Calculations on the reaction Ir(cod)(Cp)* → Ir(cyclo[CCHCHCHCH])(cod)* + H* on Ir(111) (cod: 1,5-cyclooctadiene) with rev-vdW-DF2 (remark: the barrier may be too low, as DFT didn't follow the whole path) yield a d_TS(C-H), breaking bond of 1.34 Å, an abs(ν_imag) at the TS, rigid slab of 206 cm^-1, a q_ads(TS), net Bader charge of 0.36 e and a ZPE difference between transition state and initial state of -0.04 eV.

Calculations on Ni(CH2CHCH2)2* ⟶ Ni(CH2CHCH2)(CH2CCH2)* + H* at the Ni-terminated (100) facet of δ-phase Ni2Si (lattice constants b < a < c) with rev-vdW-DF2 yield a d_TS(C-H), breaking bond of 1.90 Å, an abs(ν_imag) at the TS, rigid slab of 447 cm^-1, a q_ads(TS), net Bader charge of -0.58 e and a ZPE difference between transition state and initial state of -0.14 eV.

With rev-vdW-DF2, we obtain for the reaction CH3CH2CH2CH* → CH3CH2CH2C* + H* on Si-terminated C54-TiSi2(111) a d_TS(C-H), breaking bond of 1.66 Å, an abs(ν_imag) at the TS, rigid slab of 913 cm^-1, a q_ads(TS), net Bader charge of -1.71 e and a ZPE difference between transition state and initial state of -0.14 eV.

Calculations on the reaction CH* + O* → OH* + C* on Ru(0001) with rev-vdW-DF2 yield a d_TS(C-H), breaking bond of 1.44 Å, a transition-state H–O distance for the bond being formed of 1.31 Å, an abs(ν_imag) at the TS, rigid slab of 1694 cm^-1, a q_ads(TS), net Bader charge of -1.23 e and a ZPE difference between transition state and initial state of -0.14 eV.

Calculations on the reaction MoCp2* + O* → Mo(cyclo[CCHCHCHCH])(Cp)* + OH* on Mo(111) with rev-vdW-DF2 yield a d_TS(C-H), breaking bond of 1.43 Å, a transition-state H–O distance for the bond being formed of 1.24 Å, an abs(ν_imag) at the TS, rigid slab of 1372 cm^-1, a q_ads(TS), net Bader charge of -2.17 e and a ZPE difference between transition state and initial state of -0.15 eV.

With rev-vdW-DF2, we obtain for CH2CH2OH* → CH2CHOH* + H* on Co(0001) a d_TS(C-H), breaking bond of 1.44 Å, an abs(ν_imag) at the TS, rigid slab of 840 cm^-1, a q_ads(TS), net Bader charge of -0.44 e and a ZPE difference between transition state and initial state of -0.17 eV.

With rev-vdW-DF2, we obtain for the reaction C2H5* → CH3CH* + H* on Rh(111) a d_TS(C-H), breaking bond of 1.58 Å, an abs(ν_imag) at the TS, rigid slab of 742 cm^-1, a q_ads(TS), net Bader charge of -0.11 e and a ZPE difference between transition state and initial state of -0.13 eV.

With rev-vdW-DF2, we obtain for the reaction CH3NCH2* → CH2NCH2* + H* on N/Ti-terminated TiN(100) a d_TS(C-H), breaking bond of 1.81 Å, an abs(ν_imag) at the TS, rigid slab of 491 cm^-1, a q_ads(TS), net Bader charge of -0.98 e and a ZPE difference between transition state and initial state of -0.18 eV.

Calculations on the reaction CH3CCH* → CH3CC* + H* on Si-terminated PtSi(011) (axes b < a < c) with rev-vdW-DF2 yield a d_TS(C-H), breaking bond of 1.40 Å, an abs(ν_imag) at the TS, rigid slab of 1020 cm^-1, a q_ads(TS), net Bader charge of -0.60 e and a ZPE difference between transition state and initial state of -0.20 eV.

Calculations on the elementary step CH3CH2CH2CH2* + * → CH3CH2CH2CH* + H* on θ-CuAl2(001) with Al termination with rev-vdW-DF2 yield a d_TS(C-H), breaking bond of 1.79 Å, an abs(ν_imag) at the TS, rigid slab of 1000 cm^-1, a q_ads(TS), net Bader charge of -1.40 e and a ZPE difference between transition state and initial state of -0.17 eV.

Calculations on CH3NCH2CHN(CH3)CH3(a) → CH3NCH2CHN(CH2)CH3(a) + H(a) on NiSi(111)-Ni/Si with rev-vdW-DF2 yield a d_TS(C-H), breaking bond of 1.79 Å, an abs(ν_imag) at the TS, rigid slab of 323 cm^-1, a q_ads(TS), net Bader charge of -1.41 e and a ZPE difference between transition state and initial state of -0.18 eV.

With rev-vdW-DF2, we obtain for the reaction CH3CH2CHC* → CH3CHCHC* + H* on Al/Ir-terminated IrAl(110) a d_TS(C-H), breaking bond of 1.58 Å, an abs(ν_imag) at the TS, rigid slab of 712 cm^-1, a q_ads(TS), net Bader charge of -0.69 e and a ZPE difference between transition state and initial state of -0.18 eV.

Calculations on the reaction Co(Me-amd)* → Co(CH3NC(CH3)NCH2)* + H* on Al/Co-terminated CoAl(110) (Me-amd: N,N'-dimethylacetamidinate) with rev-vdW-DF2 yield a d_TS(C-H), breaking bond of 1.45 Å, an abs(ν_imag) at the TS, rigid slab of 716 cm^-1, a q_ads(TS), net Bader charge of -0.99 e and a ZPE difference between transition state and initial state of -0.13 eV.

With rev-vdW-DF2, we obtain for splitting of chemisorbed CH2CH into adsorbed C2H2 and a hydrogen adatom on Si-terminated WSi2(112) with the tetragonal structure a d_TS(C-H), breaking bond of 1.17 Å, an abs(ν_imag) at the TS, rigid slab of 396 cm^-1, a q_ads(TS), net Bader charge of -1.59 e and a ZPE difference between transition state and initial state of -0.07 eV.

With rev-vdW-DF2, we obtain for the C2H5* + O* → CH3CH* + OH* step on the (111) surface of Ni a d_TS(C-H), breaking bond of 1.44 Å, a transition-state H–O distance for the bond being formed of 1.30 Å, an abs(ν_imag) at the TS, rigid slab of 1590 cm^-1, a q_ads(TS), net Bader charge of -0.98 e and a ZPE difference between transition state and initial state of -0.15 eV.

With rev-vdW-DF2, we obtain for CH3C(CH)OH* → CH3C(C)OH* + H* on Cu(111) a d_TS(C-H), breaking bond of 1.77 Å, an abs(ν_imag) at the TS, rigid slab of 844 cm^-1, a q_ads(TS), net Bader charge of -0.42 e and a ZPE difference between transition state and initial state of -0.14 eV.

Calculations on the (CH3)3CNH2* + O* → CH3C(CH2)(CH3)NH2* + OH* step on the (110) surface of W with rev-vdW-DF2 yield a d_TS(C-H), breaking bond of 1.50 Å, a transition-state H–O distance for the bond being formed of 1.16 Å, an abs(ν_imag) at the TS, rigid slab of 1019 cm^-1, a q_ads(TS), net Bader charge of -1.05 e and a ZPE difference between transition state and initial state of -0.14 eV.

Calculations on CH3C(CH2)NCCHN(a) → CH3C(CH)NCCHN(a) + H(a) on CoSi(100)-Co/Si with rev-vdW-DF2 yield a d_TS(C-H), breaking bond of 1.70 Å, an abs(ν_imag) at the TS, rigid slab of 580 cm^-1, a q_ads(TS), net Bader charge of -1.94 e and a ZPE difference between transition state and initial state of -0.15 eV.

With rev-vdW-DF2, we obtain for the reaction Hf(N(CH3)2)2* → Hf(CH3NCH2)(N(CH3)2)* + H* on Hf/N-terminated HfN(100) (remark: the program warned about an electronic state; the barrier may be too low, as DFT didn't follow the whole path) a d_TS(C-H), breaking bond of 1.51 Å, an abs(ν_imag) at the TS, rigid slab of 1114 cm^-1, a q_ads(TS), net Bader charge of -0.43 e and a ZPE difference between transition state and initial state of -0.16 eV.

Calculations on the reaction EtCpH* → (EtCp)* + H* on Al-terminated RuAl(100) (EtCpH: 1-ethylcyclopentadiene) with rev-vdW-DF2 yield a d_TS(C-H), breaking bond of 1.69 Å, an abs(ν_imag) at the TS, rigid slab of 628 cm^-1, a q_ads(TS), net Bader charge of -1.56 e and a ZPE difference between transition state and initial state of -0.12 eV.

With rev-vdW-DF2, we obtain for the reaction Ti(N(CH3)2)* → Ti(CH3NCH2)* + H* on Al-terminated γ-TiAl(110) (remark: the barrier may be too low, as DFT didn't follow the whole path) a d_TS(C-H), breaking bond of 1.61 Å, an abs(ν_imag) at the TS, rigid slab of 926 cm^-1, a q_ads(TS), net Bader charge of -0.40 e and a ZPE difference between transition state and initial state of -0.14 eV.